Simulation summary

formula	symmetry	system	functional	remark	isotropic component of the aluminum-27 hyperfine interaction [MHz]	b(²⁷Al) = (A$_{∥}$ − A$_{iso}$)/2 [MHz]
wurtzite AlN	P63mc	Hf on Al's site next to S on N's site, charge 0, spin 1, about C3v symmetry, nucleus: Al with 4 N at 1.86 to 1.96 Å, 2.78 Å from the atom with the most spin, mean of 3 alike	DD-PBE0 on HSE06 geometries	the isotropic part lacks core polarization	4.85	0.44
corundum (Al$_{2}$O$_{3}$)	-	(Zr$_{\mathrm{Al}}$ + C$_{\mathrm{O}}$) complex, charge 0, spin 1/2, about C1 symmetry, nucleus: Al with 5 O at 1.83 to 2.07 Å and 1 C at 1.94 Å, 1.94 Å from the atom with the most spin	PBEsol on HSE06 geometries	the isotropic part lacks core polarization	-24.7	2.01